LiSrAlF6 (LiSAF): calculated and measured properties

Young's modulus
- calculated, r2SCAN+D4: 83.5 GPa
- calculated, DFT (LDA): 86.5 GPa
- calculated, r2SCAN+rVV10: 84 GPa
- calculated, PBE0: 81.5 GPa
- calculated, HSEsol: 84.7 GPa
- calculated, B3LYP: 80.2 GPa
- calculated, DFT-HSE06: 81.2 GPa
- calculated, DFT-PBEsol: 79.5 GPa
- calculated, r2SCANh: 83.8 GPa
- calculated, PBE+D3: 79.2 GPa
- calculated, DFT-r2SCAN: 82 GPa
- calculated, DFT-PBE: 75.8 GPa
- calculated, revPBE: 70.4 GPa
- calculated, BEEF-vdW: 75.5 GPa
- expt.: 109 GPa (trigonal, 300 K)

Lattice constant a
- calculated, optB86b-vdW: 5.1 Å
- calculated, DFT-HSE06: 5.095 Å
- calculated, MS2: 5.068 Å
- calculated, revPBE: 5.243 Å
- calculated, PBE+D3: 5.111 Å
- calculated, RPBE: 5.259 Å
- calculated, PBE0: 5.094 Å
- calculated, DFT-r2SCAN: 5.059 Å
- calculated, DFT-PBE: 5.153 Å
- calculated, SCAN: 5.041 Å
- calculated, DFT (LDA): 4.968 Å
- calculated, r2SCAN+D3: 5.041 Å
- calculated, DFT-PBEsol: 5.079 Å
- calculated, revPBE+D3: 5.15 Å
- expt.: 5.084 Å (LiCaAlF6 type)

Lattice thermal conductivity at 300 K
- calculated, Boltzmann equation in r2SCAN: 2.4 W/(m K)
- calculated, DFT-r2SCAN: 2.4 W/(m K)
- expt.: 3.3 W/(m K) (thermal conductivity, trigonal, 300 K)